Computed values

When Ar trapped at a vacancy in W [Im-3m] (Ar next to 14 W) is calculated with r2SCAN+rVV10 on rescaled r2SCAN geometries (remark: not checked against measurements; the small cell strains the interstitial, raising its energy), the interstitial Ar–vacancy binding energy without zero-point correction (positive = attractive) is 9.13 eV and the Ar–vacancy binding energy (relative to interstitial Ar, positive for attraction, with r2SCAN ZPE correction) is 9.19 eV.
When Ar trapped at a vacancy of Ru in tetragonal Ru2Al3 [I4/mmm, #139] (Ar coordinated by 9 Al and 5 Ru) is calculated with RPBE on rescaled r2SCAN geometries (remark: not checked against measurements; the small cell strains the interstitial, raising its energy), the interstitial Ar–vacancy binding energy without zero-point correction (positive = attractive) is 4.92 eV and the Ar–vacancy binding energy (relative to interstitial Ar, positive for attraction, with r2SCAN ZPE correction) is 4.94 eV.
When Ar trapped at a vacancy of Ir in orthorhombic IrSi [Pnma, #62] (Ar coordinated by 1 Ir and 5 Si, host Si displaced from the lattice sites) is calculated with PBEsol on rescaled r2SCAN geometries (remark: not checked against measurements; the small cell strains the interstitial, raising its energy), the interstitial Ar–vacancy binding energy without zero-point correction (positive = attractive) is 2.48 eV and the Ar–vacancy binding energy (relative to interstitial Ar, positive for attraction, with r2SCAN ZPE correction) is 2.47 eV.
When Ar trapped at a vacancy of Ru in cubic RuSi [Pm-3m, #221] (Ar coordinated by 8 Si and 6 Ru) is calculated with RPBE on rescaled r2SCAN geometries (remark: not checked against measurements; the small cell strains the interstitial, raising its energy), the interstitial Ar–vacancy binding energy without zero-point correction (positive = attractive) is 4.76 eV and the Ar–vacancy binding energy (relative to interstitial Ar, positive for attraction, with r2SCAN ZPE correction) is 4.77 eV.